[HSE06 on r2SCAN geometries] amorphous InGaZnO4, O atom (bonded to 1 In, 1 Ga and 1 Zn; 1.78 Å from the defect) at interstitial H (charge +1; as a hydroxyl; nearest metals Zn at 2.3 Å, Ga at 2.4 Å, Zn at 2.8 Å, In at 3.0 Å and Ga at 3.1 Å) (remark: such values missed their lab check; a learned potential made the glass; the structure isn't a minimum in HSE06; includes a lasting rearrangement of the glass): NQCC C_Q for ¹⁷O = 3.11 MHz